Calculations on CH<sub>3</sub>C(CH<sub>2</sub>)CH<sub>3</sub> adsorbed on the Al/Sc termination of Al<sub>3</sub>Sc(111) with rev-vdW-DF2 (remark: this method missed its lab check on binding energies) yield a harmonic free energy of adsorption at 10 Pa (200 °C) of 0.54 eV, a harmonic free energy of adsorption at 10 Pa (300 °C) of 0.78 eV and a harmonic free energy of adsorption at 10 Pa (400 °C) of 1.01 eV.

Calculations on the aqueous reaction Si(NH2)3(OSiH3) + H2O → Si(OH)(NH2)3 + SiH3(OH) (undissociated molecules at 1 mol/L in pure water, no explicit solvent) with ωB97M-V/C-PCM//B3LYP-D4 (remark: checked against only a few measurements) yield a Gibbs energy of reaction at 25 °C of 7.3 kJ/mol.

Calculations on the aqueous cleavage of the Si-Si bond of SiH(OH)-Si on an edge of a ten-atom cage cut from silicon and capped with H, as on a (100) face (a cluster model of silicon) by HF (3 further explicit waters, etchant at 1 mol/L, associative path) with r2SCAN-D4/SMD//B3LYP-D4 (remark: this method missed its lab check; in ωB97M-V/SMD it lies below a neighboring minimum, so is no barrier from that side) yield a Gibbs energy of the first transition state relative to the separated reactants (Si-F forms and 2 H transfers, 25 °C) of 45.6 kJ/mol.

With RPBE on r2SCAN geometries, we obtain for the recoil ejection of H from the surface of pristine Si(100) in the p(2×2) buckled-dimer reconstruction after an uptake of 0.8 HF nm⁻² (H bonded to 1 surface Si atom and 0.07 Å lower than the highest atom, initial velocity along the outward normal, 1.18 nm² supercell, T = 0 K) (remark: the same calculation in r2SCAN missed its lab check on differences between elements' cohesive energies) a frozen-atom removal energy (to take neutral H far away with every atom frozen) of 3.31 eV.

Calculations on the product complex of the gas-phase ligand exchange Cu(acac)2 + BH3 → CuH(acac) + BH2OC(CH3)(CHC(CH3)(O)) (doublet; acac: acetylacetonate) with ωB97X-D3(BJ) yield an entropy at 298 K and 1 bar relative to the separated reactants of -147.7 J/(mol K), a Cu-H distance (additional bond between the two reactants) of 1.88 Å, a Cu-H Mayer bond order (additional bond between the two reactants) of 0.20, a total Hirshfeld charge on the first reactant's atoms of 0.29 e and a net spin population on the first reactant's atoms of 0.74.

Calculations on O vacancy in amorphous In–Ga–Zn–O with a cation ratio In:Ga:Zn of 2:3:1 with DFT (r2SCAN) (remark: a learned potential made the glass; not checked against measurements; the RPA puts such levels lower in energy; some of its traps are shallow in r2SCAN, and may ionise in a larger cell) yield a standard deviation over sites of the transition level (+2/0) of 0.40 eV, a standard deviation over sites of the transition level (+2/0, after any downhill hop at each charge) of 0.32 eV and a standard deviation over sites of the transition level (+2/0, with both charges kept at one site) of 0.35 eV.

Calculations on an O atom (bonded to 3 In at 2.01 to 2.12 Å) in amorphous indium-zinc oxide (1:1 In:Zn) (quenched structure 4, no defects) with HSE06 on r2SCAN geometries (remark: such values missed their lab check; a learned potential made the glass) yield a quadrupole coupling C_Q of ¹⁷O of 4.92 MHz.

Calculations on the gas-phase dissociative ionization e⁻ + InH2(NEt2) → InH2 + NEt2⁺ (rearranged) + 2 e⁻ with PBE0-D3(BJ)//ωB97X-D3(BJ) (remark: not checked against measurements) yield a thermochemical threshold energy at 0 K of 7.68 eV.

With scalar-relativistic r2SCAN, we obtain for an isolated Kr⁰–Os⁰ atom pair (μ < 0 if Os is δ−, lowest-energy electronic solution found) a dipole moment (0.35 Å apart) of -2.49 D, a dipole moment (0.4 Å apart) of -1.46 D, a dipole moment (0.45 Å apart) of -1.01 D, a dipole moment (0.5 Å apart) of -3.04 D, a dipole moment (0.6 Å apart) of -2.37 D and a dipole moment (0.7 Å apart) of -1.91 D.

With LDA on PBEsol geometries, we obtain for randomly located hydrogen interstitial defects (H_i) in Cu (space group Fm-3m) (12.0 defects per 100 lattice sites) a density of states at the Fermi level of 0.25 states/(eV atom).

With B2GP-PLYP-D3(BJ)//ωB97X-D3(BJ), we obtain for the gas-phase dissociation SnMe → Sn + CH3 (remark: not checked against measurements; an atom's spin-orbit lowering may be too small) a bond dissociation energy at 0 K of 2.21 eV.

Calculations on Rh thermal ALD on Rh(111) with Rh(C<sub>2</sub>H<sub>4</sub>)<sub>2</sub>(acac) as precursor and N<sub>2</sub>H<sub>4</sub> as co-reactant (doses: 10 Pa for 2 s then 100 Pa for 10 s, with 5 s purges, acac: acetylacetonate) with a mean-field microkinetic model on RPBE//rev-vdW-DF2 (worse than guessing on published processes) (remark: this model missed its lab check; the model has no sink for the precursor's carbon, so any that stays limits growth; no growth of Rh; that may be false, as this functional puts deposition too far uphill) yield a net Rh growth per cycle (100 °C) of 0.00 atoms/nm², a net Rh growth per cycle (200 °C) of 0.00 atoms/nm², a net Rh growth per cycle (300 °C) of 0.00 atoms/nm² and a net Rh growth per cycle (400 °C) of 0.00 atoms/nm².